Calculated properties

According to DFT (LDA), AgBS2 (P21) (remark: without LO-TO splitting) has an ω_max(Γ) of 897 cm^-1.

According to DFT (r2SCAN), fergusonite GdNbO4 has a highest spin moment of any atom of 6.750 Bohr magnetons.

According to vdW-DF, Mn2PtCu (F222) (remark: not the ground state) has a density of electronic states g(E) within roughly 0.4 eV on either side of the Fermi level of 0.677 states/eV per atom, a spin polarization around the Fermi energy of -28.75 % and a highest spin moment of any atom of 3.687 Bohr magnetons.

At the hybrid DFT (HSE06) level, LiSc2TaO6 (R3) shows an a-axis lattice constant of 5.276 Å and a c-axis lattice parameter of 14.41 Å.

At the DFT (r2SCAN) level, the (010) face of NaC (Immm) (slab thickness = 16.2 Å) shows a calculated VBM–CBM gap of 3.4 eV.

At the DFT (r2SCAN) level, the (11-20) face of Ga4AlAs3Sb2 (R3m) (slab thickness = 6.2 Å) shows an average nearest-neighbor distance of 2.505 Å, a geometric slab thickness excluding atomic radii of 4.965 Å and a minimum interatomic distance of 2.425 Å.

According to hybrid DFT (HSE06), the (001) face of CsAuSe3 (C2/c) (slab thickness = 7.1 Å) has an average nearest-neighbor distance of 2.622 Å, a geometric slab thickness excluding atomic radii of 6.321 Å and a minimum interatomic distance of 2.357 Å.

According to PET-OMat-S (machine-learned potential), Y2GaTe (Cmcm) has a volume of 27 Å^3/atom.

According to DFT (r2SCAN), K substituting for Ba (next to 2 Ag and 10 Ga) in Ba2AgGa3 (Fmmm) (1 in 8) has a density of electronic states g(E) within roughly 0.4 eV on either side of the Fermi level of 0.633 states/eV per atom.

According to MACE-MPA-0 (machine-learned potential), ScPtPdIn (F-43m) has a volume of 18 Å^3/atom.

At the SCAN+rVV10 level, the (001) face of CuIrS2 (C2/m) (slab thickness = 12.2 Å) shows a calculated VBM–CBM gap of 0.5 eV.

At the DFT (r2SCAN) level, S substituting for As (site 2 of 3) in CuSn2As3 (Cc) (1 in 18) shows an a-axis lattice constant of 7.216 Å, a length of lattice vector b of 12.47 Å, a c-axis lattice parameter of 7.233 Å, a doped-site bond distance d_avg, averaged over the 4 nearest neighbours of 2.581 Å and a relative variation of the volume per atom of 0.057 %.

At the HISS level, the (100) face of AgCu6 (Immm) (slab thickness = 6.6 Å) (remark: doubtful) shows a density of electronic states g(E) within roughly 0.2 eV on either side of the Fermi level of 0.195 states/eV per atom.

According to r2SCAN+D3(BJ)-ATM, a substitutional Li impurity at the Ga site (5-fold site) in La2Rh4Ga3Al (C222) (1/9 substitution) has a density of electronic states g(E) within roughly 0.4 eV on either side of the Fermi level of 0.505 states/eV per atom.

According to DFT-PBEsol, the (010) face of K2BeO2 (P2_1/c) (slab thickness = 8.6 Å) has a surface energy of 0.4 J/m^2.

At the rev-vdW-DF2 level, the (100) surface of BaGa3Al (I4mm) (9.1 Å film) shows a density of electronic states g(E) within roughly 0.2 eV on either side of the Fermi level of 0.563 states/eV per atom.

According to hybrid DFT (HSE06), a substitutional K impurity at the Ra site in RaAl2Te4 (I422) (1/4 substitution) has a substitutional energy of 3.0 eV.

According to DFT (r2SCAN), the (11-20) face of Ta4ZnGaC2 (P-6m2) (slab thickness = 4.6 Å) has an average nearest-neighbor distance of 2.230 Å, a geometric slab thickness excluding atomic radii of 3.046 Å and a minimum interatomic distance of 2.041 Å.

At the hybrid DFT (HSE06) level, neutral antisite Cr on the Ir sublattice (site 1 of 2) in CrIr2Rh (I-4m2) (cell size N_atoms = 32) shows a density of electronic states g(E) within roughly 0.4 eV on either side of the Fermi level of 0.618 states/eV per atom and a spin polarization around the Fermi energy of 22.24 %.

At the r2SCAN+rVV10 level, a substitutional Ca impurity at the Ta site in TaMoN (P4/nmm) (1/8 substitution) shows a density of electronic states g(E) within roughly 0.4 eV on either side of the Fermi level of 0.252 states/eV per atom.

According to DFT (r2SCAN), the (001) face of Hf3Ti2N5 (I4/mmm) (slab thickness = 11.0 Å) has a density of electronic states g(E) within roughly 0.2 eV on either side of the Fermi level of 0.432 states/eV per atom.

According to PBEsol0, In2Ga3BAs6 (Pm) has a median energy of optical excitations of 5.180 eV.

At the hybrid DFT (HSE06) level, a neutral Sr-site vacancy in NaSrAs (F-43m) (cell size N_atoms = 24) shows a calculated maximum bandgap in the neighbourhood of the Fermi energy of 1.144 eV, a calculated HOMO-LUMO gap of 0.000 eV, a total spin moment per cell of 2 Bohr magnetons and a highest spin moment of any atom of 0.212 Bohr magnetons.

At the rev-vdW-DF2 level, MnFe2Ni4Ga (Amm2) (remark: doubtful: it includes the strain energy of another functional's geometry) shows a MnFe6Ga–MnNi6Ga mixing energy (P-6m2 endmembers as reference) of 47.74 meV/atom.